Q: What does ωB97M-V/SMD//B3LYP-D4 give for the aqueous cleavage of the Si-O bond of Si(OSi(OH)3)F2-OSi(OH)3 (a cluster model of SiO2) by HF with H3O⁺ (reactants plus 3 explicit H2O, preformed etchant complex conc. 1 M, associative mechanism) (remark: this method missed its lab check)?
A: The electronic part (gas phase) of the Gibbs activation barrier at 25 °C is -16.5 kJ mol⁻¹, the continuum solvation component of the Gibbs free energy barrier at 25 °C is -18.0 kJ mol⁻¹, the ZPE part of the Gibbs barrier (25 °C) is 19.0 kJ mol⁻¹, the ΔH‡_thermal (25 °C, excl. ZPE) is -3.5 kJ mol⁻¹ and the activation entropy term −TΔS‡ at 25 °C is 65.8 kJ mol⁻¹.

Q: What does r²SCAN give for Al diffusion along the coincidence interface of Cu(111) with Ta-terminated WC-type TaN(0001) (near-coincidence 4:3 cell, rotated through 30°, TaN layer under -0.6% and -0.6% in-plane strain) (remark: this method missed its lab check; an idealized interface)?
A: The activation energy for migration of the Al–vacancy pair on Cu sites along [1̄01] is 0.60 eV and the activation energy for migration of the Al–vacancy pair on Cu sites along [12̄1] is 0.60 eV.